Relaxed structures from a DFT study of Nb on Al's site in a stack of amorphous Al2O3 between Ru(0001) electrodes

They can include metastable forms and reference structures, such as a clean host or a free molecule. Learned potentials proposed many of the starting structures, and made any amorphous part.

A periodic cell (Al55NbO84Ru75), relaxed in r2SCAN:
215
Lattice="9.7515 0 0 0.3751 9.7442 0 0.039 -0.5959 27.3026" pbc="T T T"
Ru 3.323 0.388 0.028
Ru 8.559 1.683 0.008
Ru 1.418 2.34 0.043
Ru 3.998 2.938 0.02
Ru 9.341 4.246 0.006
Ru 2.127 4.977 0.042
Ru 0.321 6.823 0.027
Ru 2.933 7.536 0.001
Ru 5.509 8.188 0.04
Ru 5.938 1.012 0.061
Ru 8.166 3.185 2.042
Ru 6.303 5.143 2.029
Ru 7.435 0.586 2.071
Ru 0.288 1.226 2.062
Ru 2.925 1.898 2.118
Ru 5.536 2.562 2.078
Ru 1.017 3.83 2.131
Ru 3.665 4.476 2.091
Ru 8.927 5.787 2.078
Ru 1.796 6.451 2.071
Ru 4.407 7.071 2.073
Ru 7.055 7.741 2.051
Ru 9.68 8.379 2.062
Ru 2.539 9.045 2.054
Ru 5.167 9.676 2.074
Ru 3.29 0.372 4.221
Ru 5.919 1.037 4.213
Ru 8.554 1.685 4.212
Ru 1.423 2.314 4.246
Ru 4.046 2.973 4.223
Ru 6.673 3.623 4.205
Ru 9.282 4.27 4.223
Ru 2.17 4.917 4.225
Ru 4.801 5.574 4.199
Ru 7.42 6.221 4.22
Ru 0.278 6.874 4.209
Ru 2.928 7.537 4.204
Ru 5.543 8.166 4.203
Ru 8.184 8.823 4.208
Ru 1.047 9.47 4.224
Ru 4.792 -0.068 6.33
Ru 7.406 0.611 6.317
Ru 5.559 2.535 6.347
Ru 6.276 5.12 6.303
Ru 1.782 6.444 6.306
Ru 0.277 1.233 6.388
Ru 2.916 1.879 6.4
Ru 8.174 3.196 6.389
Ru 1.024 3.833 6.394
Ru 3.66 4.49 6.361
Ru 8.938 5.783 6.358
Ru 4.426 7.072 6.37
Ru 7.034 7.729 6.366
Ru 9.676 8.37 6.351
Ru 2.533 9.037 6.383
Ru 3.296 0.344 8.444
Ru 5.869 0.978 8.403
Ru 8.54 1.608 8.442
Ru 4.04 3.001 8.397
Ru 6.634 3.618 8.421
Ru 2.178 4.95 8.421
Ru 4.783 5.591 8.407
Ru 7.403 6.176 8.421
Ru 2.868 7.473 8.406
Ru 8.209 8.796 8.396
Ru 1.069 9.447 8.421
Ru 1.43 2.301 8.461
Ru 9.318 4.303 8.474
Ru 10.016 6.882 8.495
Ru 5.517 8.171 8.466
O 4.755 -0.059 9.936
O 6.291 3.396 10.332
O 8.575 1.181 10.509
Nb 8.041 7.315 10.532
Al 2.707 4.003 10.67
O 1.548 2.523 11.056
Al 9.516 2.517 11.099
O 8.96 4.232 11.129
Al 7.141 4.485 11.352
O 7.234 8.88 11.374
O 6.614 6.163 11.633
Al 5.188 -0.015 11.682
O 4.025 3.659 11.886
Al 7.844 0.576 12.03
O 1.917 5.045 11.96
O 9.216 6.785 12.218
Al 9.966 5.2 12.256
O 3.833 1.004 12.396
O 6.258 1.261 12.406
Al 2.293 1.792 12.476
O 9.097 1.976 12.788
Al 5.377 2.772 12.754
O 4.942 8.464 12.81
O 6.93 3.719 12.932
Al 5.722 6.87 13.007
O 1.568 0.365 13.227
Al 3.146 4.579 13.252
O 8.96 9.269 13.311
O 4.305 5.966 13.48
Al 3.261 -0.29 13.676
O 2.37 2.939 13.782
O 9.507 4.496 13.833
Al 8.773 7.594 13.771
Al 9.709 0.684 14.046
Al 8.186 3.244 14.182
O 7.07 7.204 14.228
O 4.844 3.243 14.412
O 2.36 5.251 14.753
O 10.02 7.019 14.926
O 3.234 8.192 14.961
O 8.525 1.664 15.115
O 3.692 0.749 15.168
Al 3.336 2.517 15.24
Al 0.656 5.245 15.175
Al 3.639 6.418 15.2
O 0.527 -0.117 15.575
O 7.353 4.043 15.612
O 5.275 5.968 15.839
Al 5.562 4.165 15.898
Al 6.654 7.316 16.006
Al 1.247 7.943 16.117
O 1.878 2.332 16.414
O 7.952 8.665 16.423
Al 3.862 9.231 16.372
Al 7.74 0.715 16.473
O 3.971 3.559 16.625
O 9.796 4.766 16.664
O 6.226 1.428 16.842
O 2.576 6.8 16.76
Al 0.885 1.006 16.88
O 5.308 8.367 16.872
Al 8.141 4.606 17.165
O 7.528 6.365 17.346
O 2.136 -0.176 17.583
O 0.47 8.025 17.729
O 9.076 1.202 17.759
Al 2.683 3.102 17.811
O 6.181 4.002 17.817
Al 8.526 7.689 18.115
Al 5.633 2.29 18.169
Al 2.982 6.264 18.357
Al 5.648 7.892 18.542
O 4.726 6.37 18.609
O 3.905 1.975 18.653
O 8.629 3.953 18.845
O 2.553 4.645 18.818
O 1.247 2.565 18.997
O 7.226 8.585 19.022
Al 1.539 8.761 18.99
Al 9.221 2.272 19.219
Al 5.626 5.001 19.169
O 6.608 1.679 19.617
O 2.548 7.433 19.583
O 4.904 8.921 19.733
O 9.043 6.805 19.772
Al 1.661 3.881 20.14
O 10.041 9.168 20.149
Al 8.512 5.146 20.239
O 6.749 5.868 20.181
Al 6.125 0.016 20.271
Al 3.415 1.469 20.266
O 5.019 3.849 20.283
O 2.235 0.159 20.461
Al 3.581 8.241 20.817
Al 6.257 2.888 20.936
O 9.415 1.829 21.037
Al 8.891 8.075 21.063
O 2.689 2.875 21.154
O 7.773 3.815 21.205
O 0.525 4.759 21.16
O 4.803 1.005 21.3
O 7.259 -0.423 21.573
Al 0.71 0.369 21.551
O 4.876 7.309 21.813
Al 6.294 6.224 21.856
O 7.954 6.784 22.293
O 2.584 8.085 22.313
Al 8.416 2.607 22.366
O 6.485 2.367 22.605
O 9.88 8.799 22.579
Al 2.64 2.722 22.888
O 1.641 1.271 23.012
Al 0.589 4.796 22.951
Al 5.017 0.937 23.067
O 5.944 5.062 23.138
Al 7.936 -0.164 23.334
Al 4.116 7.747 23.411
O 4.201 2.434 23.588
O 9.104 3.76 23.57
O 2.134 4.237 23.584
Al 1.442 7.769 23.641
O 3.773 -0.223 23.738
O 8.657 1.391 23.702
O 0.395 6.343 23.729
Al 5.646 3.449 23.884
O 6.279 0.211 23.967
Al 8.455 6.701 24.01
O 2.954 6.759 24.356
O 5.611 7.431 24.387
Al 2.264 0.401 24.453
O 8.264 8.306 24.664
Al 5.919 5.79 24.887
Al 8.546 2.681 25.001
Al 2.873 5.124 25.035
O 1.5 8.94 24.963
O 6.799 3.043 25.148
O 4.616 4.599 25.107
O 7.64 5.702 25.153
Al 6.542 8.738 25.207
O 2.795 1.344 25.825
Ru 1.096 8.847 27.216
Ru 6.706 3.007 27.266
Ru 4.802 4.938 27.293
Ru 7.516 5.656 27.287
Ru 8.243 8.263 27.29

A periodic cell (Al55NbO84Ru75), relaxed in r2SCAN:
215
Lattice="9.7515 0 0 0.3751 9.7442 0 0.039 -0.5959 27.3026" pbc="T T T"
Ru 3.336 0.377 0.021
Ru 8.57 1.67 0.003
Ru 1.432 2.327 0.038
Ru 4.01 2.927 0.015
Ru 9.353 4.233 -0.002
Ru 2.138 4.964 0.035
Ru 0.332 6.812 0.022
Ru 2.944 7.523 -0.002
Ru 5.523 8.174 0.034
Ru 5.951 1.001 0.055
Ru 8.18 3.172 2.036
Ru 6.315 5.131 2.023
Ru 7.068 7.729 2.045
Ru 2.551 9.032 2.049
Ru 7.448 0.573 2.064
Ru 0.302 1.212 2.058
Ru 2.938 1.884 2.111
Ru 5.549 2.549 2.071
Ru 1.03 3.816 2.124
Ru 3.677 4.463 2.084
Ru 8.94 5.774 2.072
Ru 1.808 6.437 2.066
Ru 4.42 7.058 2.066
Ru 9.692 8.366 2.056
Ru 5.179 9.665 2.069
Ru 3.303 0.357 4.215
Ru 5.935 1.019 4.205
Ru 8.564 1.671 4.206
Ru 1.435 2.304 4.241
Ru 4.06 2.959 4.215
Ru 6.689 3.605 4.196
Ru 9.297 4.255 4.216
Ru 2.18 4.899 4.217
Ru 4.812 5.561 4.188
Ru 7.437 6.208 4.214
Ru 0.288 6.861 4.206
Ru 2.939 7.523 4.198
Ru 5.555 8.153 4.193
Ru 8.198 8.808 4.204
Ru 1.058 9.454 4.219
Ru 4.807 -0.083 6.323
Ru 7.419 0.593 6.316
Ru 5.572 2.518 6.332
Ru 6.283 5.102 6.277
Ru 1.795 6.429 6.297
Ru 0.291 1.217 6.377
Ru 2.932 1.862 6.382
Ru 8.197 3.186 6.387
Ru 1.033 3.819 6.39
Ru 3.672 4.476 6.35
Ru 8.96 5.762 6.359
Ru 4.441 7.06 6.352
Ru 7.047 7.718 6.368
Ru 9.686 8.352 6.357
Ru 2.546 9.021 6.377
Ru 3.31 0.333 8.437
Ru 5.877 0.967 8.397
Ru 8.559 1.577 8.421
Ru 1.468 2.274 8.44
Ru 4.056 2.986 8.383
Ru 6.661 3.601 8.389
Ru 2.202 4.943 8.402
Ru 4.783 5.572 8.394
Ru 7.385 6.154 8.385
Ru 2.882 7.455 8.399
Ru 8.222 8.765 8.414
Ru 1.088 9.435 8.414
Ru 9.332 4.279 8.532
Ru 10.023 6.875 8.493
Ru 5.528 8.156 8.458
O 4.759 -0.052 9.96
O 6.459 3.3 10.264
O 8.693 1.11 10.477
Nb 7.986 7.163 10.508
Al 2.815 3.992 10.618
O 9.247 4.181 10.86
O 1.693 2.486 11.047
Al 9.608 2.485 11.058
O 7.278 8.804 11.349
Al 6.177 4.435 11.507
O 6.421 6.165 11.641
Al 5.275 -0.031 11.662
O 4.37 3.852 11.907
O 2.019 5.022 11.918
Al 7.947 0.49 11.97
Al 0.252 5.122 12.119
O 9.192 6.687 12.18
O 6.388 1.138 12.473
O 3.997 1.175 12.493
Al 2.347 1.801 12.504
O 9.194 1.95 12.753
O 4.93 8.537 12.808
O 6.852 3.628 12.937
Al 5.367 2.496 12.982
Al 5.722 6.968 13.052
Al 3.204 4.674 13.231
O 9.084 9.211 13.248
O 1.67 0.379 13.251
O 4.353 6.019 13.539
O 2.53 3.008 13.74
O 9.54 4.458 13.747
Al 8.806 7.549 13.707
Al 3.322 -0.259 13.752
Al 9.743 0.67 14.03
Al 8.184 3.244 14.126
O 7.092 7.258 14.223
O 4.948 3.131 14.57
O 2.377 5.308 14.714
O 10.015 7.006 14.909
O 3.314 8.205 14.99
O 8.516 1.639 15.064
Al 0.671 5.23 15.094
O 3.709 0.776 15.227
Al 3.36 2.557 15.292
Al 3.669 6.429 15.253
O 0.558 -0.128 15.566
O 7.41 4.06 15.609
O 5.323 5.982 15.867
Al 5.607 4.171 15.965
Al 6.694 7.33 16.021
Al 1.218 7.921 16.124
O 1.88 2.339 16.401
O 7.968 8.678 16.445
Al 3.88 9.238 16.418
Al 7.747 0.727 16.461
O 3.907 3.684 16.636
O 9.883 4.754 16.616
O 6.234 1.433 16.849
O 2.583 6.816 16.77
Al 0.902 1.002 16.878
O 5.332 8.373 16.899
Al 8.235 4.626 17.131
O 7.591 6.358 17.334
O 2.145 -0.157 17.607
O 9.086 1.217 17.737
O 0.479 8.033 17.74
Al 2.659 3.14 17.813
O 6.162 3.986 17.813
Al 8.538 7.696 18.137
Al 5.648 2.277 18.192
Al 2.98 6.267 18.368
O 3.903 1.989 18.63
O 4.728 6.365 18.618
Al 5.649 7.887 18.565
O 8.65 3.97 18.818
O 2.534 4.663 18.849
O 1.245 2.571 18.991
O 7.228 8.57 19.04
Al 1.55 8.776 19
Al 9.218 2.276 19.213
Al 5.626 4.988 19.169
O 6.635 1.668 19.617
O 2.555 7.445 19.584
O 4.907 8.933 19.74
O 9.051 6.805 19.778
O 10.042 9.173 20.15
Al 1.651 3.877 20.156
Al 8.512 5.145 20.236
O 6.749 5.86 20.178
Al 6.136 0.012 20.279
Al 3.422 1.478 20.253
O 5.023 3.825 20.271
O 2.242 0.167 20.463
Al 3.584 8.246 20.822
Al 6.252 2.868 20.944
O 9.426 1.833 21.03
Al 8.9 8.072 21.075
O 2.69 2.873 21.152
O 7.774 3.796 21.178
O 0.515 4.758 21.166
O 4.824 1.033 21.288
O 7.265 -0.424 21.58
Al 0.715 0.374 21.557
O 4.879 7.306 21.8
Al 6.299 6.224 21.857
O 7.962 6.779 22.287
O 2.587 8.082 22.309
Al 8.421 2.607 22.361
O 6.498 2.367 22.612
O 9.888 8.798 22.579
Al 2.646 2.72 22.889
O 1.646 1.269 23.011
Al 0.59 4.794 22.956
Al 5.031 0.94 23.065
O 5.951 5.058 23.131
Al 7.945 -0.164 23.342
Al 4.124 7.743 23.403
O 4.21 2.435 23.58
O 9.099 3.762 23.564
O 2.137 4.235 23.58
Al 1.451 7.762 23.642
O 3.782 -0.224 23.715
O 8.67 1.391 23.697
O 0.399 6.342 23.728
Al 5.653 3.452 23.889
O 6.287 0.212 23.97
Al 8.458 6.696 24.009
O 2.964 6.753 24.347
Al 2.276 0.396 24.448
O 5.627 7.429 24.359
O 8.271 8.301 24.66
Al 5.92 5.795 24.893
Al 8.552 2.678 25.001
Al 2.88 5.12 25.035
O 1.512 8.936 24.957
O 6.805 3.035 25.147
O 4.623 4.594 25.099
O 7.643 5.693 25.146
Al 6.545 8.731 25.206
O 2.811 1.337 25.817
Ru 1.108 8.835 27.213
Ru 6.718 2.995 27.264
Ru 4.815 4.93 27.288
Ru 7.527 5.644 27.282
Ru 8.255 8.25 27.285

A periodic cell (Al55NbO84Ru75), relaxed in r2SCAN:
215
Lattice="9.7515 0 0 0.3751 9.7442 0 0.039 -0.5959 27.3026" pbc="T T T"
Ru 3.359 0.414 0.016
Ru 5.975 1.042 0.046
Ru 8.594 1.709 0.003
Ru 1.452 2.365 0.028
Ru 4.032 2.964 0.01
Ru 9.374 4.278 -0.002
Ru 2.161 5 0.039
Ru 0.356 6.848 0.019
Ru 5.544 8.212 0.033
Ru 8.204 3.212 2.037
Ru 6.34 5.175 2.021
Ru 7.092 7.769 2.039
Ru 2.574 9.073 2.039
Ru 4.829 -0.039 2.063
Ru 7.474 0.613 2.065
Ru 0.325 1.254 2.055
Ru 2.959 1.927 2.104
Ru 5.572 2.589 2.068
Ru 1.056 3.856 2.121
Ru 3.7 4.503 2.085
Ru 8.964 5.818 2.069
Ru 1.831 6.479 2.067
Ru 4.442 7.098 2.065
Ru 9.715 8.409 2.056
Ru 3.327 0.406 4.207
Ru 5.963 1.063 4.198
Ru 8.59 1.711 4.205
Ru 1.465 2.347 4.232
Ru 4.083 3.009 4.214
Ru 6.712 3.66 4.185
Ru 9.325 4.306 4.21
Ru 2.213 4.951 4.22
Ru 4.835 5.609 4.186
Ru 7.461 6.261 4.206
Ru 0.321 6.908 4.205
Ru 2.964 7.573 4.196
Ru 5.582 8.2 4.193
Ru 8.226 8.855 4.201
Ru 1.085 9.497 4.214
Ru 4.824 -0.026 6.316
Ru 7.447 0.63 6.33
Ru 5.604 2.566 6.309
Ru 8.226 3.236 6.349
Ru 6.325 5.177 6.283
Ru 8.978 5.815 6.336
Ru 1.825 6.482 6.319
Ru 7.074 7.774 6.349
Ru 0.33 1.266 6.376
Ru 2.963 1.923 6.383
Ru 1.073 3.871 6.38
Ru 3.701 4.527 6.365
Ru 4.459 7.111 6.36
Ru 9.706 8.415 6.364
Ru 2.572 9.081 6.36
Ru 6.668 3.7 8.33
Ru 3.336 0.385 8.428
Ru 5.908 1.025 8.378
Ru 8.556 1.681 8.436
Ru 1.446 2.338 8.443
Ru 4.137 3.041 8.41
Ru 2.236 4.974 8.431
Ru 4.836 5.654 8.396
Ru 7.469 6.25 8.422
Ru 0.321 6.909 8.444
Ru 2.91 7.53 8.393
Ru 5.539 8.217 8.436
Ru 8.286 8.85 8.415
Ru 1.082 9.497 8.427
Ru 9.366 4.349 8.454
O 4.766 -0.023 9.95
O 5.93 3.44 10.155
O 8.028 1.714 10.553
Al 2.8 3.982 10.697
Nb 7.768 7.085 10.694
Al 9.774 2.26 10.787
O 1.779 2.452 11.032
O 9.091 3.978 11.041
Al 7.383 3.369 11.081
O 7.366 8.926 11.143
O 6.373 6.25 11.586
Al 5.239 -0.027 11.664
Al 7.922 0.52 12.001
O 4.062 3.674 11.97
O 1.887 4.978 11.978
Al 9.915 5.006 12.212
O 9.091 6.572 12.217
O 9.446 1.532 12.444
O 3.966 1.088 12.504
O 6.327 1.134 12.497
Al 2.322 1.722 12.518
Al 5.296 2.618 12.836
O 7 3.476 12.819
O 4.995 8.472 12.8
Al 5.636 6.831 13.058
O 1.728 0.222 13.252
Al 3.109 4.549 13.271
O 8.96 9.111 13.288
O 4.233 5.953 13.535
Al 3.759 9.428 13.747
O 2.381 2.88 13.818
O 9.489 4.343 13.828
Al 8.729 7.457 13.766
Al 9.792 0.516 13.937
O 7.024 7.117 14.245
Al 8.091 3.26 14.255
O 4.887 3.193 14.481
O 2.336 5.185 14.797
O 8.535 1.613 14.92
O 9.982 6.918 14.925
O 3.346 8.155 14.994
O 3.738 0.726 15.245
Al 0.632 5.138 15.165
Al 3.605 6.378 15.24
Al 3.346 2.487 15.28
O 0.52 -0.188 15.55
O 7.312 4.059 15.631
O 5.243 5.945 15.883
Al 5.527 4.152 15.952
Al 6.631 7.298 16.03
Al 1.157 7.868 16.137
Al 7.755 0.695 16.378
O 1.877 2.294 16.422
O 7.939 8.646 16.39
Al 3.865 9.186 16.421
O 3.944 3.555 16.658
O 9.756 4.698 16.657
Al 0.89 0.956 16.849
O 6.278 1.46 16.8
O 2.525 6.782 16.773
O 5.318 8.342 16.929
Al 8.113 4.592 17.202
O 7.517 6.353 17.367
O 2.12 -0.199 17.598
O 9.069 1.208 17.678
O 0.437 8.017 17.747
Al 2.663 3.064 17.831
O 6.176 3.983 17.834
Al 5.651 2.251 18.162
Al 8.506 7.671 18.151
Al 2.95 6.236 18.37
O 3.915 1.936 18.647
O 4.694 6.333 18.628
Al 5.645 7.841 18.589
O 2.518 4.616 18.827
O 8.623 3.937 18.861
O 1.23 2.525 18.996
O 7.218 8.569 19.035
Al 1.531 8.754 19.001
Al 9.199 2.237 19.195
Al 5.601 4.969 19.193
O 6.632 1.655 19.605
O 2.527 7.417 19.587
O 9.034 6.792 19.784
O 4.9 8.897 19.755
Al 1.626 3.845 20.147
O 10.023 9.176 20.141
O 6.729 5.86 20.178
Al 6.125 -0.001 20.279
Al 3.418 1.449 20.268
O 5.006 3.807 20.292
Al 8.502 5.132 20.262
O 2.232 0.141 20.468
Al 3.568 8.215 20.824
Al 6.246 2.85 20.945
O 9.405 1.828 21.027
O 2.678 2.854 21.146
Al 8.893 8.066 21.078
O 7.749 3.805 21.211
O 0.51 4.745 21.165
O 4.826 1.016 21.29
O 7.253 -0.437 21.583
Al 0.703 0.375 21.555
O 4.864 7.279 21.803
Al 6.293 6.213 21.866
O 7.964 6.765 22.282
O 2.583 8.061 22.316
Al 8.415 2.606 22.369
O 6.493 2.347 22.614
O 9.885 8.796 22.573
Al 2.647 2.718 22.885
O 1.645 1.268 23.007
Al 0.596 4.79 22.956
Al 5.036 0.935 23.069
O 5.955 5.048 23.138
Al 7.941 -0.165 23.344
Al 4.123 7.736 23.406
O 4.211 2.431 23.576
O 9.112 3.754 23.57
O 2.148 4.239 23.573
O 3.781 -0.229 23.71
O 8.672 1.386 23.697
O 0.403 6.34 23.724
Al 1.451 7.763 23.651
Al 5.655 3.446 23.892
O 6.288 0.211 23.985
Al 8.462 6.692 24.005
O 5.64 7.422 24.338
Al 2.281 0.402 24.448
O 2.967 6.76 24.37
O 8.277 8.298 24.654
Al 5.927 5.793 24.896
Al 8.562 2.669 25.008
Al 2.886 5.118 25.035
O 1.512 8.947 24.956
O 6.816 3.039 25.145
O 4.628 4.592 25.102
O 7.651 5.695 25.145
Al 6.549 8.717 25.207
O 2.825 1.356 25.805
Ru 1.127 8.872 27.211
Ru 6.737 3.032 27.262
Ru 4.833 4.963 27.287
Ru 7.548 5.681 27.279
Ru 3.009 6.965 27.295
Ru 8.277 8.288 27.279
